Calculated properties

ordered HfIrCoIn₀.₅Ga₀.₅ [P4̄m2, No. 115], biaxial ε_∥ = -2%, (001) plane by DFT-r2SCAN => N(E) within ~0.2 eV of E_F 0.647 states/eV per atom, average in-plane stress (tensile positive) -6.907 GPa
Eu₃Mg₄Y [P4/mmm, No. 123] by SevenNet-l3i5 (machine-learned potential) (remark: without LO-TO splitting) => ω_max(Γ) 169 cm-1
HfPo [Fm3̄m, No. 225] by DFT-r2SCAN (remark: doubtful) => average electron speed at the Fermi level 5.385 10⁵ m/s
Ba₄CuLi₃Pd₄Zn₄ [R3m, No. 160] by DFT-PBEsol => enthalpy of formation -0.37 eV/atom